In-Ga-Zn oxide (amorphous, 3:2:1 metal atomic ratio), In atom (bonded to 5 O; 3.59 Å from the defect) at interstitial H (charge +1; as a hydroxyl; nearest metals Zn at 2.3 Å, In at 2.4 Å, In at 2.6 Å, In at 2.7 Å and In at 3.5 Å)
functional: r2SCAN meta-GGA
remark: not checked against measurements; a learned potential made the glass; without the cell's charged background, about 0.2 eV higher per unit of positive charge; with the core hole its sign may differ
In 1s binding energy shift without final-state effects, relative to the In average in the defect-free film: 0.04 eV
initial-state In 1s core-level shift (CLS) from the same atom's binding energy in the pristine structure: 0.10 eV

In-Ga-Zn oxide (amorphous, 10:1:1 metal atomic ratio), In atom (bonded to 5 O and 1 H; to 5 O without the defect; 2.08 Å from the defect) at an O vacancy holding two H (charge 0; as two H on metals; the missing O was bonded to 2 Ga and 1 Zn; nearest metals Ga at 1.6 Å, Ga at 2.1 Å, Zn at 2.1 Å, Ga at 3.2 Å and In at 3.5 Å)
functional: r2SCAN meta-GGA
remark: not checked against measurements; a learned potential made the glass; includes a lasting rearrangement of the glass; with the core hole its sign may differ
In 1s binding energy shift without final-state effects, relative to the In average in the defect-free film: 0.00 eV
initial-state In 1s core-level shift (CLS) from the same atom's binding energy in the pristine structure: -0.03 eV

amorphous indium gallium oxide with an atomic In:Ga ratio of 2:1, In atom (bonded to 5 O and 1 H; to 6 O without the defect; 2.19 Å from the defect) at an O vacancy holding two H (charge +2; as one H on metal and a hydroxyl; the missing O was bonded to 2 In and 2 Ga; nearest metals Ga at 1.9 Å, In at 2.2 Å, In at 2.3 Å, Ga at 3.3 Å and Ga at 3.5 Å)
functional: r2SCAN meta-GGA
remark: not checked against measurements; a learned potential made the glass; without the cell's charged background, about 0.2 eV higher per unit of positive charge; with the core hole its sign may differ
In 1s binding energy shift without final-state effects, relative to the In average in the defect-free film: 0.19 eV
initial-state In 1s core-level shift (CLS) from the same atom's binding energy in the pristine structure: 0.59 eV

amorphous In-Zn oxide (In:Zn = 5:1), In atom (bonded to 5 O; 3.41 Å from the defect) at interstitial H (charge -1; as a hydroxyl; nearest metals Zn at 2.2 Å, In at 2.3 Å, In at 2.6 Å, In at 2.8 Å and In at 3.4 Å)
functional: r2SCAN meta-GGA
remark: not checked against measurements; a learned potential made the glass; it may ionize in a larger cell; metals trap two of the electrons, and in HSE06 such forms are almost never as stable as charge +1; without the cell's charged background, about 0.2 eV higher per unit of positive charge; with the core hole its sign may differ
In 1s binding energy shift without final-state effects, relative to the In average in the defect-free film: 0.06 eV
initial-state In 1s core-level shift (CLS) from the same atom's binding energy in the pristine structure: -0.03 eV

In-Ga-Zn oxide (amorphous, 4:1:1 metal atomic ratio), In atom (bonded to 5 O; to 6 O without the defect; 2.56 Å from the defect) at an O vacancy (charge +2; the missing O was bonded to 4 In; nearest metals In at 2.0 Å, In at 2.3 Å, In at 2.5 Å, In at 2.6 Å and In at 3.1 Å)
functional: r2SCAN meta-GGA
remark: not checked against measurements; a learned potential made the glass; includes a lasting rearrangement of the glass; without the cell's charged background, about 0.2 eV higher per unit of positive charge; with the core hole its sign may differ
In 1s binding energy shift without final-state effects, relative to the In average in the defect-free film: 0.30 eV
initial-state In 1s core-level shift (CLS) from the same atom's binding energy in the pristine structure: 0.35 eV

amorphous indium zinc oxide with an atomic In:Zn ratio of 2:1, In atom (bonded to 6 O; 3.53 Å from the defect) at interstitial H (charge -1; as a hydroxyl; nearest metals In at 2.4 Å, In at 2.7 Å, In at 2.7 Å, In at 2.8 Å and Zn at 2.8 Å)
functional: r2SCAN meta-GGA
remark: not checked against measurements; a learned potential made the glass; the structure isn't a minimum in HSE06; it may ionize in a larger cell; metals trap two of the electrons, and in HSE06 such forms are almost never as stable as charge +1; without the cell's charged background, about 0.2 eV higher per unit of positive charge; with the core hole its sign may differ
In 1s binding energy shift without final-state effects, relative to the In average in the defect-free film: 0.05 eV
initial-state In 1s core-level shift (CLS) from the same atom's binding energy in the pristine structure: 0.12 eV

In-Ga-Zn oxide (amorphous, 2:3:1 metal atomic ratio), In atom (bonded to 5 O; to 4 O without the defect; 2.72 Å from the defect) at interstitial H (charge -1; as a hydroxyl; nearest metals Ga at 2.5 Å, In at 2.6 Å, In at 2.7 Å, In at 3.0 Å and In at 3.2 Å)
functional: r2SCAN meta-GGA
remark: not checked against measurements; a learned potential made the glass; it may ionize in a larger cell; metals trap two of the electrons, and in HSE06 such forms are almost never as stable as charge +1; without the cell's charged background, about 0.2 eV higher per unit of positive charge; with the core hole its sign may differ
In 1s binding energy shift without final-state effects, relative to the In average in the defect-free film: -0.11 eV
initial-state In 1s core-level shift (CLS) from the same atom's binding energy in the pristine structure: -0.20 eV